BLYP predicts that La2PbSnO6 (R-3, no. 148) has a calculated smallest direct gap of 2.855 eV.

SCAN predicts that BaZn2N2 (P-3m1, no. 164) has a calculated smallest direct gap of 1.002 eV.

DD-RSH-CAM gives Zr3SeS5 (R3, no. 146) (under biaxial strain of +1% in the (0001) plane, other dimensions fixed) a calculated smallest direct gap of 2.361 eV.

r2SCAN+rVV10 gives ZrPtS3Se (Cm) a calculated smallest direct gap of 0.766 eV.